Computed values

crystal	symmetry	functional	mixing energy relative to InGaAl$_{4}$Sb$_{6}$ and InGaAl$_{4}$As$_{6}$ in the Cm structure [meV/atom]
Al4GaInSbAs5	Cm	HSE06	29.13